First-principles data

With rev-vdW-DF2 on r2SCAN+rVV10 geometries, we obtain for single Ga atom on S-deficient freestanding monolayer 1H-MoS₂, two neighbouring S atoms removed from the top surface (remark: not checked against measurements) a crossing barrier from the upper face to the lower face, with the landed adatom as initial state of 3.69 eV and an energy barrier for penetration through the sheet from below, measured from the landing site of 3.44 eV.
Calculations on the Ru_Cu-N_i pair in Cu (Fm3̄m, no. 225) (separated by 1.86 Å, 4 host atoms adjacent to both, 5 Cu around N, 108-site supercell) with r2SCAN meta-GGA (remark: not checked against measurements) yield a binding energy of the complex (positive if association is favoured) of 0.615 eV.
Calculations on a Hf atom (in C4H14HfN3; bonded to 3 N, and to 2 O of the surface) of the adsorbed product of the step O-Hf(C5H5)(NMe2)2* + NH3 → O-Hf(NH2)(NMe2)2* + CpH (earlier: HfCp(NMe2)3 binds at O-H and loses NMe2 as HNMe2) on α-cristobalite SiO2(101) with 4.9 single silanols per nm² (coverage 0.61 per nm²) with r2SCAN+rVV10 (remark: the product may have lower forms) yield a distance from Hf to its nearest bonded N neighbour of 2.02 Å, a largest bonded Hf–N distance of 2.10 Å, a smallest r(Hf–O) to a substrate atom of 1.98 Å, a longest Hf–O bond length to the surface of 2.54 Å and a height above the topmost non-hydrogen atom of the adsorbate-free surface of 1.4 Å.
With HSE06 on r2SCAN+rVV10 geometries, we obtain for ZrO₂:(Y,F) in the polar Pca2₁ phase, 3.12% cation-site Y and 1.56% anion-site F (unstressed, one Zr₃₁YO₆₃F SQS, +P to −P along the lowest unconstrained path located, 32 f.u. switched) a theoretical band gap Eg (at the transition state) of 5.80 eV.
Calculations on a Li interstitial (Liᵢ) in monoclinic HfO₂ (P2₁/c, no. 14) (spin-polarized, total moment 0 μB at charge state +1 and 1 μB at charge state 0) with HSE06 hybrid DFT (remark: one charge is never the lowest (negative U); from an extrapolated curve; such barriers missed their lab check, and real ones can be far lower) yield a classical electron trapping barrier from configuration-coordinate potential energy curves, defect charge +1 before capture of 0.08 eV and a nonradiative electron capture barrier in the Marcus approximation, charge state +1 before capture of 0.10 eV.
With r2SCAN on HSE06 geometries, we obtain for a missing O atom (v_{O}) in ordered Hf₀.₅Zr₀.₅O₂ (Pc, no. 7) (polar orthorhombic phase, Hf and Zr in alternate (001) planes, charge +1, spin 1/2, on the O site with 1 Hf and 2 Zr at a mean 2.11 Å, about C1 symmetry, nucleus: Hf with 7 O at 2.04 to 2.27 Å, 6.48 Å from the atom with the most spin) an atomic spin population (Voronoi partitioning) of 0.004 electrons.
Calculations on an In atom (bonded to 6 O at 2.18 to 2.26 Å) in amorphous In-Ga-Zn oxide (In:Ga:Zn = 3:1:2) (defect-free, quenched sample 2) with HSE06 on r2SCAN geometries (remark: such values missed their lab check, which had only other elements; a learned potential made the glass) yield a ¹¹⁵In nuclear quadrupole coupling constant (C_Q) of 108 MHz.
With r2SCAN with HSE06 band edges, we obtain for interstitial Mo in HfSiO4 (I41/amd) (with the pure elements as reservoirs) (remark: a lower state may be missing; not checked against measurements) a defect formation enthalpy with the Fermi energy at midgap of 5.99 eV and an equilibrium charge state for a mid-gap Fermi level of 2 e.
With ωB97X-D3(BJ), we obtain for gaseous SnI2 (name: tin diiodide) a zero point energy (ZPE) of 0.031 eV.
With r2SCAN molecular dynamics, we obtain for a PKA on the O sublattice of MgO (Fm3̄m, no. 225) (struck atom bonded to 6 Mg, 42.8 eV transferred, single event, 184 atoms per cell, 0 K, initial momentum along [0.2 -0.44 1], 26° off the direction to a bonded atom, Mg lying 4.6 Å downrange at a lateral offset of 0.8 Å) a residual Mg vacancy count of 0.00, a residual O vacancy count of 1, a number of surviving interstitials, off-site atoms and antisites of 2, a number of atoms that replaced another atom of the same element of 1 and a final distance of the primary recoil atom from its original lattice site of 2.9 Å.
With r2SCAN+rVV10, we obtain for the reaction SiH2Cl2(g) → SiHCl2* + H* (dissociative adsorption) at the two atoms of one dimer (bare Si and bare Si) on clean Si(001)-2×1, with one P atom just under the site (2.36 nm² cell) (remark: not checked against measurements) an adsorption energy before reaction (negative if bound) of -0.40 eV and an energy of reaction, from isolated reactants to product of -2.43 eV.
Calculations on the gas-phase DEA reaction TiF₃(NH₂) + e⁻ → TiF₂(NH₂) + F⁻ with r2SCAN-D4//ωB97X-D3(BJ) (remark: not checked against measurements) yield a thermochemical threshold Eth(0 K) of 2.73 eV.
With PBE0-D3(BJ)//ωB97X-D3(BJ), we obtain for the gas-phase dissociative ionization e⁻ + ReOF → ReF⁺ + O + 2 e⁻ (remark: not checked against measurements) a thermochemical threshold Eth(0 K) of 14.68 eV.
With DFT-LDA, we obtain for a 0°-aligned MoSe₂ bilayer undergoing interlayer slip from AbA-BcB to AbA-CaC stacking (under -2% biaxial strain, stacking listed bottom to top, anions in uppercase) (remark: the same calculation in r2SCAN+rVV10 missed its lab check) a shear domain wall thickness in the FK model of 3.84 nm.
Calculations on a Fe interstitial (Feᵢ) in alpha-Si₃N₄ with r2SCAN meta-GGA (remark: a lower state may be missing) yield a Fe local moment for q = +2 (PAW sphere) of 3.59 μ_B, a Fe local moment for q = +1 (PAW sphere) of 2.87 μ_B, a Fe local moment for q = 0 (PAW sphere) of 1.96 μ_B and a Fe local moment for q = -3 (PAW sphere) of 1.25 μ_B.
With r2SCAN + T-matrix and Boltzmann transport, we obtain for Ge on Al's site in wurtzite AlN (P63mc) (charge +1, no free-carrier scattering, 1e20 defects/cm³) (remark: this method missed its lab check on dopants that give free carriers) an average defect scattering rate of 2 THz phonons from mass contrast alone of 0.38 ns⁻¹, an average defect scattering rate of 3 THz phonons from mass contrast alone of 2.5 ns⁻¹, an average defect scattering rate of 4 THz phonons from mass contrast alone of 13 ns⁻¹, an average defect scattering rate of 6 THz phonons from mass contrast alone of 160 ns⁻¹, an average defect scattering rate of 8 THz phonons from mass contrast alone of 60 ns⁻¹ and an average defect scattering rate of 12 THz phonons from mass contrast alone of 55 ns⁻¹.
With vdW-DF2, we obtain for RuCpEt(CO)2 adsorbed on Ru(0001), with a quarter layer of O in hcp hollows (2×2) (associative (non-dissociative) adsorption at 0.99 nm⁻²) (remark: at best metastable, as a reacted form is lower in r2SCAN+rVV10) a shortest bond from adsorbate C to surface Ru of 2.14 Å.
With r2SCAN meta-GGA, we obtain for a Ga atom (bonded to 4 O; 2.74 Å from the defect) at interstitial H (charge -1; as a hydroxyl; nearest metals Ga at 2.6 Å, Ga at 2.7 Å, Zn at 2.8 Å, In at 2.9 Å and In at 3.0 Å) in amorphous InGaZnO4 of low density (5.53 g/cm³) (remark: not checked against measurements; a learned potential made the glass; metals trap two of the electrons, and in HSE06 such forms are almost never as stable as charge +1; includes a lasting rearrangement of the glass; without the cell's charged background, about 0.2 eV higher per unit of positive charge; with the core hole its sign may differ) an initial-state contribution to the Ga 1s binding energy shift from the average over Ga atoms in the defect-free film of -0.20 eV and an initial-state gallium 1s core-electron binding energy minus that of the same atom without the defect of 0.04 eV.
With ωB97X-D3(BJ), we obtain for gaseous Ru(CH3C(O)CHC(CH2)O)(acac)(CO)2 (acac: acetylacetonate) a permanent dipole moment of 3.26 D.
With harmonic transition-state theory on RPBE//rev-vdW-DF2, we obtain for SiCl₃CH₂CHCH₂* → SiCl₂CH₂CHCH₂* + Cl* on Ni/Si-terminated NiSi(111) a log10 of the rate constant of the forward reaction in s⁻¹ at 200 °C of 0.5, a log10 of the rate constant of the forward reaction in s⁻¹ at 300 °C of 2.5, a log10 of the rate constant of the forward reaction in s⁻¹ at 400 °C of 4.0, a log10 of the reverse rate constant in s⁻¹ at 300 °C, per site at unit coverages of -5.3 and a log10 γ at 300 °C, γ = reaction probability per gas-surface collision of -12.2.
With RPBE//rev-vdW-DF2, we obtain for the MoOCl₄ + Si → MoOCl₃ + SiCl reaction with all species adsorbed on Mo(321) (remark: this method puts whole depositions too far uphill) an energy change of the surface reaction, each species adsorbed on its own of -0.49 eV.
With DD-r2SCAN, we obtain for interstitial Pt in wurtzite GaN (P63mc) (net spin 1 μB at charge +1 and 0 μB at charge 0) (remark: such values missed their lab check) a relaxation energy in charge state +1, from the equilibrium geometry of charge state 0 of 0.59 eV, an electron–phonon coupling strength (Huang–Rhys factor) in charge state +1, from the geometry of charge state 0 of 26, an effective phonon energy ħΩ in charge state +1, along the +1/0 configuration coordinate of 18 meV, a relaxation energy in charge state 0, from the equilibrium geometry of charge state +1 of 0.82 eV, an electron–phonon coupling strength (Huang–Rhys factor) in charge state 0, from the geometry of charge state +1 of 27 and an effective phonon energy ħΩ in charge state 0, along the +1/0 configuration coordinate of 26 meV.
Calculations on Na_Ta substitutional defect in amorphous Ta₅₀C₂₅N₂₅ (avg. over sites) with PBEsol on r2SCAN geometries (remark: not checked against measurements; a learned potential made the glass) yield a substitution energy with bulk Na and bulk Ta as reference states of 2.67 eV.
Calculations on a Cu-for-Al substitution (Cu_{Al}) in YAl₃N₄ (Cm, no. 8) (ordered-alloy cell, site 2a, N coordination number 4, mean interatomic distance to these N atoms 1.96 Å) with HSE06 hybrid DFT (remark: this method missed its lab check) yield a lowest charge state that is stable of -2 e.